Calculated properties

[r2SCAN on r2SCAN+rVV10 geometries] clean TiN(100) slab, surface Ti atom (bonded to 5 N, and to Cl of the adsorbate; 0.1 Å below the adsorbate-free surface's top heavy atom; one of 3 alike) beside reacted SiHCl3 (split into Cl2HSi (on Ti) and Cl (on Ti)), coverage 0.86 per nm² (remark: other products may be lower): Ti Bader charge (ground state) = 1.87 e, Bader charge of Ti with the core hole (hole charge included) = 1.49 e, range of initial-state Ti 2p3/2 core-level shifts among like atoms (max − min) = 0.32 eV
[r2SCAN on r2SCAN+rVV10 geometries] bare TiSi2 (001) substrate (C54 phase), surface Ti atom (bonded to H and 8 Si, and to P of the adsorbate; level with the adsorbate-free surface's top heavy atom) beside reacted PH3 (split into PH2 (on Si and Ti) and H (on Si and Ti)), coverage 0.64 per nm² (remark: the thin slab distorts; the surface is metastable, as it has a lower form; other products may be lower): Ti Bader charge (ground state) = 1.31 e, Bader charge of Ti with the core hole (hole charge included) = 0.90 e
[r2SCAN on r2SCAN+rVV10 geometries] hydroxylated anatase TiO2 (001) facet with 4.7 singly coordinated OH groups per nm², Ti atom (in Cl3Ti; bonded to 3 Cl, and to 2 O of the surface) of the adsorbed product of the step O-H* + TiCl4 → O-TiCl3* + HCl, coverage 0.78 per nm² (remark: the real surface's full reconstruction is left out; the product may have lower forms): Ti Bader charge (ground state) = 2.13 e